DFT results

conversion of AlF* + H* to Al* + HF* over the ruthenium (0001) surface
functional: rev-vdW-DF2
remark: this method puts whole depositions too far uphill
ΔE of reaction with adsorbates at infinite separation: 2.43 eV

surface reaction MoF6* + B* ⟶ MoF5* + BF* on the Mo(111) slab
functional: RPBE//rev-vdW-DF2
remark: this method puts whole depositions too far uphill
ΔE of reaction with adsorbates at infinite separation: -1.47 eV